Computed values

the Y₂Ca₃GeS₄(301̄) surface (space group C2/m) was studied in r2SCAN meta-GGA, where its surface energy per unit area equals 0.6 J m⁻².
the ThYSi₂(131) surface (space group Cmcm) was studied in r2SCAN meta-GGA, where its surface energy per unit area equals 1.3 J m⁻².
Within r2SCAN meta-GGA, the wurtzstannite CZGeS(010) surface is found to have a surface energy per unit area of 0.3 J m⁻².
the Hf₁₈MgN₁₂S₁₅(001) surface (space group Cm) was studied in r2SCAN meta-GGA, where its surface energy per unit area equals 0.5 J m⁻².
the Rh₂Pd₂CsO₈(100) surface (space group P4₂/m) was studied in r2SCAN meta-GGA, where its surface energy per unit area equals 0.6 J m⁻².
Within r2SCAN meta-GGA, the (001) surface of Mn4RuSiB2 (space group I4/mcm) is found to have a surface energy per unit area of 2.0 J m⁻².
Within r2SCAN meta-GGA, the tungsten silicide(101) surface (space group Cccm) is found to have a surface energy per unit area of 2.4 J m⁻².
the WMgN₂(0001) surface (space group P6₃/mmc) was studied in r2SCAN meta-GGA, where its surface energy per unit area equals 2.6 J m⁻².
Within r2SCAN meta-GGA, the Ta₂₉AsN₅₀(111) surface (space group Cm) is found to have a surface energy per unit area of 1.6 J m⁻².
Within r2SCAN meta-GGA, the orthorhombic beryllium silicon nitride(100) surface (space group Pna2₁) is found to have a surface energy per unit area of 2.6 J m⁻².
Within r2SCAN meta-GGA, the TaCoSr₂O₆(110) surface (space group Cm) (remark: may be polar) is found to have a surface energy per unit area of 1.3 J m⁻².
The (001) surface of CuSbAs2 (space group I-42d) was studied in r2SCAN+rVV10, where its surface energy per unit area equals 0.6 J m⁻².
the copper dinitrate(011) surface (space group Pbca) was studied in r2SCAN+U+rVV10, where its surface energy per unit area equals 0.3 J m⁻².
The (110) surface of CuTcO4 (space group Fd-3m) was studied in r2SCAN+U+rVV10, where its surface energy per unit area equals 0.3 J m⁻².
the C₅₁O(011̄2) surface (space group R3) was studied in r2SCAN meta-GGA (remark: may be polar), where its surface energy per unit area equals 4.3 J m⁻².
Within r2SCAN meta-GGA, the Ca₂PCl(100) surface (space group Fd3̄m) is found to have a surface energy per unit area of 0.5 J m⁻².
The (010) surface of high-pressure clinoenstatite (magnesium metasilicate) (space group C2/c) was studied in r2SCAN meta-GGA, where its surface energy per unit area equals 1.1 J m⁻².
Within r2SCAN meta-GGA, the Al₂In₂C(0001) surface (space group R3̄m) is found to have a surface energy per unit area of 0.5 J m⁻².
Within r2SCAN meta-GGA, the CoFeTaTiAs₂(130) surface (space group Pmm2) (nonmagnetic calculation) is found to have a surface energy per unit area of 2.5 J m⁻².
Within r2SCAN+rVV10, the NiSc₂Ge₆(110) surface (space group Cmce) (nonmagnetic calculation) is found to have a surface energy per unit area of 1.4 J m⁻².
The (001) surface of Ir8B8I (space group C2/m) was studied in r2SCAN meta-GGA, where its surface energy per unit area equals 0.0 J m⁻².
Within r2SCAN meta-GGA, the Sc₃Ag₄LaS₈(112̄0) surface (space group P3m1) is found to have a surface energy per unit area of 0.6 J m⁻².
Within r2SCAN meta-GGA, the Rh₂Y₂Si(110) surface (space group C2/c) is found to have a surface energy per unit area of 1.4 J m⁻².
The (02-21) surface of Ti2Fe3Zn (space group P-3m1) was studied in r2SCAN meta-GGA, where its surface energy per unit area equals 2.1 J m⁻².